Calculated properties

HSE06 hybrid DFT gives Rh_Hf in monoclinic HfO2 [P2_1/c, No. 14] (ground-state configuration in each charge state) (remark: the supercell may bias an open shell's anisotropy; not checked against measurements) a ΔE_f (q = 0) at a hydrostatic volume change ΔV/V_0 = -1.5% of -44 meV, a ΔE_f (q = 0) at a hydrostatic volume change ΔV/V_0 = +1.5% of 41 meV, a strain-induced shift in formation energy under -2% in-plane biaxial strain on (001), charge state q = 0 of -281 meV, a strain-induced shift in formation energy under +2% in-plane biaxial strain on (001), charge state q = 0 of 182 meV, a ΔE^f (q = 0, σ ∥ [100], ε = -1%) of -6 meV and a ΔE^f (q = 0, σ ∥ [100], ε = +1%) of 9 meV.